compound  symmetry  method  remark  energy per atom referenced to the NiAs-type structure [meV/atom]
hexagonal WN  P-6m2  r2SCAN+rVV10  doubtful: it includes the strain energy of another functional's geometry  85.40